When a surface Hf atom (bonded to 6 O, and to N of the adsorbate; 1.9 Å below the adsorbate-free surface's top heavy atom) beside the adsorbed product of the step OH* + aniline → NHPh* + H2O on hydroxylated monoclinic HfO2(-111) surface (2.3 terminal OH/nm², 2.3 bridging OH/nm²) (coverage 0.76 × 10¹⁴ cm⁻²) is calculated with r2SCAN on r2SCAN+rVV10 geometries (remark: the product may have lower forms), the ground-state q_Bader(Hf) is 2.61 e and the Bader charge of Hf with the core hole (hole charge included) is 2.71 e.